Mo₂ReW₂S₆Se₄ [Cm] by vdW-DF3-opt1 (remark: doubtful: it includes the strain energy of another functional's geometry) → mixing energy relative to W₂Mo₃S₆Se₄ and W₂Re₃S₆Se₄ in the Cm structure 21.48 meV/atom